Task: estimate the MS-B86bl result for indium monosulfide (Fm3̄m, #225) (remark: doubtful: it includes the strain energy of another functional's geometry).
Answer: E − E(R3̄m) 188.4 meV atom⁻¹

Task: estimate the SCAN result for SnGeMo₂O₈ (Imm2, #44) (remark: not the ground state).
Answer: density of states within about 0.4 eV of the Fermi energy 0.149 states/eV per atom, spin polarisation of the electronic states near the Fermi level 97.05 % and highest spin moment of any atom 1.860 μB

Q: What does DFT-PBEsol give for ordered HgTe₀.₇₅Se₀.₂₅ (P4̄3m, #215)?
A: The polycrystalline shear modulus in the Voigt-Reuss-Hill approximation is 13.38 GPa, the E_Hill is 36.46 GPa, the maximum zone-centre vibrational frequency of the computational cell is 149.7 cm-1, the E_mix (ref. HgTe and HgSe, both F4̄3m) is 8.406 meV atom⁻¹, the ν_VRH is 0.362 and the longitudinal wave velocity of the polycrystalline aggregate is 2.791 km/s.

Task: estimate the r2SCAN+D3(BJ)-ATM result for Ba3Br5Cl (Amm2) (remark: doubtful).
Answer: direction-averaged hole mass mh (harmonic mean) 1.318 m_0

Q: What does DFT-PBEsol give for BaAgP (P6₃/mmc, #194)?
A: The E_form is -0.78 eV/atom.

Q: What does DFT-PBEsol give for MgBeGe2As4 (I-4)?
A: The theoretical direct band gap is 0.698 eV.

Task: estimate the DFT (LDA) result for SnGeSi₄ (P3m1, #156) (at p = 4 GPa).
Answer: atomic volume 21.2 Å³ per atom

Q: What does HSEsol give for LaHg₃Al (I4mm, #107) ((001)-plane biaxial strain: -0.5%)?
A: The atomic volume is 23.2 Å³ per atom.

Q: What does HSE12 give for ordered Al₀.₇₅Ga₀.₂₅O (P1, #1)?
A: The theoretical energy gap is 3.69 eV.

Task: estimate the vdW-DF3-opt1 result for Hg₄Zn₄Se₅S₃ (P1, #1).
Answer: atomic volume 24.3 Å³ per atom

Task: estimate the DFT-r2SCAN result for Ag₃NbSe₂Te₂ (Cmm2, #35).
Answer: lattice constant a 8.671 Å, cell length b 9.171 Å, lattice parameter c 6.296 Å, ρ 5.503 g/cm^3 and mean distance to the closest neighbouring atom 2.590 Å

Q: What does BEEF-vdW give for In2AsSb (Cm)?
A: The atomic volume is 33.7 Å³ per atom.

Q: What does r2SCAN+rVV10 give for AgFeSe₂ (I4̄2d, #122) (lattice fixed to that of AgFeS₂)?
A: The theoretical direct band gap is 0.728 eV.

Task: estimate the optB86b-vdW result for Cd3SnSeTe3 (R3m) (on the lattice of Cd3ZnSeTe3).
Answer: theoretical direct band gap 0.882 eV

Task: estimate the DFT-r2SCAN result for MgIr₂Ga (P4/mmm, #123) ((100)-plane biaxial strain: -1.5%).
Answer: lattice parameter c 3.013 Å, ρ 14.41 g/cm^3, mean distance to the closest neighbouring atom 2.593 Å, minimum first-shell coordination distance d_min of Mg 2.593 Å, maximum distance from Mg to its first-shell neighbors 2.639 Å and lattice strain perpendicular to the (100) planes 1.121 %

Q: What does DFT-HSE06 give for ordered Sn₀.₅Ge₀.₅ (Pmna, #53) (uniaxial strain ε = -1% along [010])?
A: The total energy per atom referenced to zero strain is 0.835 meV atom⁻¹ and the axial stress under uniaxial loading (tensile positive) is -0.985 GPa.